Sn3CaTe4 (Pm-3m) by DFT (PBEsol) → formation enthalpy -0.62 eV/atom
ordered W0.5Mo0.5 (Cmmm) by vdW-DF → N(E) within ~0.2 eV of E_F 0.550 states/eV per atom
Ti2O3 (titanium(III) oxide) (R-3c), (0001)-oriented surface, 6.9 Å thick by DFT-LDA → surface formation energy 2.11 J m-2
W2C (P-31m), B substituting for C (site 2 of 2), 1 in 9 by DFT-LDA → N(E) within ~0.4 eV of E_F 0.537 states/eV per atom
TiGeSi (C2/c), (001) surface, 10.8 Å film by PW91 → N(E) within ~0.2 eV of E_F 0.662 states/eV per atom
InGaSe2 (P-3m1), sheet, 1 layer by HSE06@PBE (remark: doubtful) → ionization potential (IP) 6.49 eV
HfZrO4 (P21/m), (010) surface, 5.4 Å film by DFT (PBE) → mean nearest-neighbour distance 2.017 Å, distance between the top and bottom atomic planes of the slab 5.093 Å, shortest nearest-neighbor distance 1.926 Å
hexagonal diamond silicon(11-20) (P6_3/mmc), 11.5 Å film with H-terminated surfaces by DFT (r2SCAN) → electron affinity 3.39 eV
In2Ga2P2SbAs (Cm) by DFT (PBEsol) → mean separation ⟨d⟩ between antimony and its 4 closest neighbors 2.694 Å, mean separation ⟨d⟩ between arsenic and its 4 closest neighbors 2.566 Å
ScInAlN3 (P-3m1) by r2SCAN+rVV10 → theoretical largest gap near E_F 2.097 eV, theoretical HOMO-LUMO gap 2.097 eV
ordered HgTe0.5S0.5 (P-4m2) by DFT (PBEsol) → bulk modulus B_0 49 GPa
LiMnPO4 (I-4), (100) surface, 4.8 Å film by DFT (PBEsol) → ionization potential (IP) 4.57 eV
epsilon-SnAg3(001) (Pmmn), 15.8 Å thick by optB88-vdW → work function Φ 4.32 eV
Cd2SeS (Pmn21), (100) surface, 4.3 Å film by DFT (PBE) → ionization potential (IP) 5.89 eV
TaVC2, (11-20)-cut slab, ~9 Å slab cut parallel to the {110} planes of the cubic parent structure by WC → work function Φ 3.94 eV
Ga6AsP2Sb3(10-10) (P31m), 6.2 Å thick by PET-MAD-S 1.6 (machine-learned potential) → surface formation energy 0.54 J m-2